First-principles data

Formula & System & Functional & Remark & Result \\
\hline
extra H atom at an interstitial site near the amorphous HfO$_2$/amorphous In$_3$GaZn$_2$O$_8$ interface & on the a-In$_3$GaZn$_2$O$_8$ side, 7.0 Å from interface 2, bonds: 1 O at charge +1, 2 In at charge -1, Fermi level at the valence band maximum of a-In$_3$GaZn$_2$O$_8$, chemical potential from H$_2$ molecules & r²SCAN & one site in one model; its depth differs with its charge; not checked against measurements & formation energy (charge -1) 2.42 eV \\
SiF$_3$ surface species on C54-TiSi$_2$(131) with Si and Ti in the outermost layer (axis lengths a < b < c) & - & RPBE//rev-vdW-DF2 & the same calculation in rev-vdW-DF2 missed its lab check & formation energy (against HF(g), SiH4(g) and H2(g)) -4.10 eV \\
interstitially incorporated O close to where an amorphous Al$_2$O$_3$ film meets bixbyite-phase In$_2$O$_3$(001) & 1.9 Å into the amorphous Al2O3 from interface 2, bonded to 2 Al + 1 In at charge +2, bonded to 4 Al at charge -2, Fermi level at the VBM of bixbyite In2O3, against O2 molecules & r²SCAN & one site in one model; the defect moves or rebonds away from this site; not checked against measurements & formation energy (charge 0) 1.06 eV \\
Ti(N(CH3)2)3(NH3)Cp adsorbed on N/Ti-terminated TiN(100) & - & r2SCAN+rVV10//rev-vdW-DF2 & the same calculation in rev-vdW-DF2 missed its lab check & formation energy (against Ti(s), CH4(g), NH3(g) and H2(g)) 8.29 eV \\